Calculated properties

Task: estimate the r²SCAN+rVV10 result for AgSe2Br (No. 14).
Answer: nearest-neighbour spacing d(Se–Se) 2.33 Å and first-neighbor distance r(Ag–Br) 2.64 Å

Q: What does r²SCAN give for ZrNbAs (No. 59)?
A: The nearest-neighbour spacing d(Nb–Nb) is 2.73 Å, the first-neighbor distance r(Nb–As) is 2.74 Å and the first-neighbor distance r(Zr–As) is 2.78 Å.

Q: What does r²SCAN give for Y4CSe (No. 10)?
A: The first-neighbor distance r(Y–C) is 2.46 Å and the first-neighbor distance r(Y–Se) is 2.81 Å.

Task: estimate the r²SCAN result for Sr4Ir3C5 (No. 12).
Answer: nearest-neighbour spacing d(C–C) 1.29 Å, first-neighbor distance r(Ir–C) 1.95 Å and first-neighbor distance r(Sr–C) 2.73 Å

Q: What does r²SCAN+rVV10 give for LiAgUTe3 (No. 63)?
A: The first-neighbor distance r(Ag–Te) is 2.75 Å, the first-neighbor distance r(Li–Te) is 3.07 Å and the first-neighbor distance r(U–Te) is 3.09 Å.

Q: What does r²SCAN give for Y5Ga3 (C2/m)?
A: The nearest-neighbour spacing d(Ga–Ga) is 2.83 Å and the first-neighbor distance r(Y–Ga) is 3.01 Å.

Q: What does r²SCAN+U give for AgCuF4 (No. 140)?
A: The first-neighbor distance r(Cu–F) is 1.88 Å and the first-neighbor distance r(Ag–F) is 2.34 Å.

Task: estimate the r²SCAN+rVV10 result for Rb3Ag2MgBr9 (No. 164).
Answer: first-neighbor distance r(Mg–Br) 2.64 Å, first-neighbor distance r(Ag–Br) 2.65 Å and first-neighbor distance r(Rb–Br) 3.73 Å

Q: What does r²SCAN give for NiInZrS3 (No. 11)?
A: The first-neighbor distance r(Ni–S) is 2.25 Å, the first-neighbor distance r(Zr–S) is 2.52 Å and the first-neighbor distance r(In–S) is 3.07 Å.

Task: estimate the r²SCAN result for CeFe9Si4 (No. 140).
Answer: nearest-neighbour spacing d(Fe–Fe) 2.39 Å, first-neighbor distance r(Fe–Si) 2.43 Å and first-neighbor distance r(Ce–Si) 3.30 Å

Q: What does r²SCAN+rVV10 give for Pd3IrSe8 (No. 166)?
A: The first-neighbor distance r(Ir–Se) is 2.48 Å and the first-neighbor distance r(Pd–Se) is 2.50 Å.

Q: What does r²SCAN+rVV10 give for C12H24Br2FeN24O6 (No. 2)?
A: The first-neighbor distance r(O–H) is 0.98 Å, the first-neighbor distance r(C–H) is 1.08 Å, the nearest-neighbour spacing d(N–N) is 1.25 Å, the first-neighbor distance r(C–N) is 1.30 Å, the first-neighbor distance r(Fe–N) is 1.94 Å and the first-neighbor distance r(H–Br) is 2.26 Å.